First-principles data

•Si≡O3 defect near the interface of SiO₂ on Si-strained Si₀.₇₅Ge₀.₂₅(001), 3.6 Å into the amorphous SiO2 from interface 2, total charge 0, reaction: Si• + H2S → Si-SH + H by LC-ωPBE (remark: one path at one site in one model; not checked against measurements) => energy of the initial state relative to the neutral dangling bond alone and H2S in the gas 0.14 eV, energy of the transition state relative to the neutral dangling bond alone and H2S in the gas 0.41 eV, energy of the final state relative to the neutral dangling bond alone and H2S in the gas 0.16 eV